Formula & Space group & Theory & Cell volume per atom [Å³ per atom] \\
\hline
Mo$_2$Si & P$\bar{3}$1m, no. 162 & r2SCAN & 17.6 \\